crystal	case	method	remark	ΔΔE_TS (covered − clean, each vs. gas phase) [eV]
the reaction Ru(CH2CHCH2)2(cod)* → Ru(CH2CHCH2)2* + cod* on Ru(0001) precovered with 7.5 O per nm²	1.59 nm² cell, cod: 1,5-cyclooctadiene	rev-vdW-DF2	this method missed its lab check on clean surfaces' barriers; the clean surface's value is doubtful; it binds differently on the clean surface	0.03
reaction Al(CH3CH(CH2)CH3)3* → Al(CH3CH(CH2)CH3)2* + CH3CH(CH2)CH3* on Al-terminated RuAl(100) precovered with 1.9 CH3CH(CH2)CH3 per nm²	1.61 nm² cell	RPBE//rev-vdW-DF2	the clean surface was searched harder than the layer	1.18
reaction RhCp(CO)2* → Rh(cyclo[CCHCHCHCH])(CO)2* + H* on Rh(211) precovered with 7.3 CO per nm²	1.78 nm² cell	optB88-vdW//rev-vdW-DF2	the same calculation in rev-vdW-DF2 missed its lab check on clean surfaces' barriers; the barrier may be too high, as the path starts above the reactants' lowest state; the clean surface was searched harder than the layer	1.78
reaction Ni(Me-amd)2* → Ni(Me-amd)* + Me-amd* on Al/Ni-terminated NiAl(110) precovered with 1.8 CH3CH(CH2)CH3 per nm²	1.64 nm² cell, Me-amd: N,N'-dimethylacetamidinate	RPBE//rev-vdW-DF2	it binds differently on the clean surface	0.44